First-principles data

RPBE predicts that SnSiO₄ in F4̄3m (P = 0.5 GPa) (remark: doubtful) has a m_h* (harmonic average over directions) of 2.595 m0. r2SCAN predicts that Si₂CO₆ in C222 (remark: doubtful) has a m_h* (harmonic average over directions) of 2.460 m0. AM05 predicts that LuGa2AlO6 in R3 has a m_h* (harmonic average over directions) of 1.981 m0. PBEsol gives Ge2SiN4 in R3m (+4.5% biaxial strain in the (11-20) plane, other dimensions held) (remark: doubtful) a m_h* (harmonic average over directions) of 0.726 m0. PBE gives SnGeSe₄ in I4̄ (ε_biax = +1.5% in the (001) plane, all other strains zero) a m_h* (harmonic average over directions) of 0.536 m0, an E(ε) − E(0) of 0.834 meV atom⁻¹ and an average in-plane normal stress (+ tensile, − compressive) of 0.319 GPa. GFN1-xTB (tight binding) gives SnGeSi₄N₈ in Pm a m_h* (harmonic average over directions) of 2.151 m0. r2SCAN predicts that AlIn₅P₅As in P3m1 (+2.4% [11̄00] uniaxial strain, lateral dimensions fixed) has a m_h* (harmonic average over directions) of 0.190 m0, an E(ε) − E(0) of 5.437 meV atom⁻¹ and a uniaxial tensile stress (negative in compression) of 2.826 GPa. PBEsol gives Ti₂N₂O in Cmc2₁ (under uniaxial strain of +1% in the [100] direction) (remark: doubtful) a m_h* (harmonic average over directions) of 1.948 m0.